DFT results

Calculations on the Si-terminated fluorite CoSi2(111) / C54 TiSi2(001) junction (listed from the bottom up, matched at 7:4 surface cells, strained by up to 2.3%, each crystal's close-packed rows turned from the last one's by 10°, with a the shortest axis and c the longest) with r²SCAN (remark: an idealized interface) yield a net Bader charge per area of the lower CoSi2 of -2.9 e/nm² and a net Bader charge per area of the upper TiSi2 of 2.9 e/nm².